Rb2VCl3F (space group Immm), +0.8% uniaxial strain along [001] by CHGNet 0.3.0 (machine-learned potential) (remark: not the ground state) → volume 27.3 Å^3/atom
FMgO (space group No. 12) by RPA@r2SCAN → enthalpy of formation -2.79 eV/atom